Calculated properties

structurally amorphous Ru54Si36N10 (structure obtained by quenching the liquid) was studied in PBEsol (remark: a learned potential made the glass), where its typical nearest-neighbour N–N separation equals 3.03 angstrom, its typical N-to-nearest-Si distance equals 1.99 angstrom, its typical N-to-nearest-Ru distance equals 1.95 angstrom, its typical nearest-neighbour Si–Si separation equals 2.66 angstrom, its typical Si-to-nearest-Ru distance equals 2.35 angstrom and its typical nearest-neighbour Ru–Ru separation equals 2.70 angstrom.